[r2SCAN+rVV10] amorphous SiO₂ carrying 2.1 O-bound trimethylsilyl groups and 2.1 OH on each square nanometer, etch step (*O)3Si(OH) + HCl(g) → (*O)2SiCl(OH) + *OH (HCl breaking the Si-O back bond), Si site, reactant r(Si-O) = 1.61, 1.61, 1.62, 1.65 Å, rupture of the 1.65 Å bond, A_cell = 1.45 nm² (remark: one patch of a glass that a learned potential made; one site of one small amorphous model; the reference surface relaxed to a lower form): highest occupied level of the slab (before the step, relative to vacuum) = -6.97 eV, lowest unoccupied level of the slab (before the step, relative to vacuum) = -1.28 eV, change in the cell's outward dipole (at the transition state, from the surface before the step) = -0.03 e Å